Calculated properties

Task: estimate the hybrid DFT (HSE06) result for aluminium niobate (AlNbO4) (Cmcm, No. 63).
Answer: V/N 11.8 A^3/atom